Simulation summary

Calculations on Ge₂SbAsTe₅ (space group P3m1) (under uniaxial strain of -2.4% in the [11̄00] direction, other dimensions fixed) with rev-vdW-DF2 yield a mean distance to the nearest neighbour of 2.914 Å, a shortest distance from Sb to its first shell of neighbours of 2.985 Å and a longest distance from Sb to its first shell of neighbours of 3.170 Å. With r2SCAN, we obtain for Al₂NP (space group P3m1) (+2.25% [0001]/[11̄00] shear strain) a mean distance to the nearest neighbour of 2.020 Å, a shortest distance from P to its first shell of neighbours of 2.239 Å and a longest distance from P to its first shell of neighbours of 2.356 Å. With PBE+D3(BJ), we obtain for a two-dimensional crystal of ordered HfS₀.₅Se₁.₅ (constrained to the Pt₂SSe₃ lattice) a mean distance to the nearest neighbour of 2.605 Å, a height between the outermost atoms of 9.221 Å and a mean distance from the Hf site to its 6 nearest neighbours of 2.639 Å. Calculations on HfTiN2 (space group P4/mmm) (+2% biaxial strain in the (001) plane, other dimensions held) with PBEsol yield a mean distance to the nearest neighbour of 2.181 Å, a shortest distance from Hf to its first shell of neighbours of 2.181 Å and a longest distance from Hf to its first shell of neighbours of 2.233 Å.